Simulation summary

According to r2SCAN meta-GGA, CaZnIn4 (Cmcm) has a lightness (L*) of 89, a CIE a* of 1, a color parameter b* of 0.00 and a chroma in the CIE L*a*b* colour space of 1.
At the r2SCAN meta-GGA level, hexagonal AlCuLu (P6̄2m) shows a lightness (L*) of 78, a CIE a* of 1, a color parameter b* of -1 and a chroma in the CIE L*a*b* colour space of 1.
At the r2SCAN+rVV10 level, rhombohedral Y₈As₃PSe₃ (R3̄m) shows a lightness (L*) of 51, a CIE a* of 3, a color parameter b* of -13 and a chroma in the CIE L*a*b* colour space of 13.
According to r2SCAN meta-GGA, LiMgPdSn-type RuCoVSi has a lightness (L*) of 79, a CIE a* of -2, a color parameter b* of -7 and a chroma in the CIE L*a*b* colour space of 7.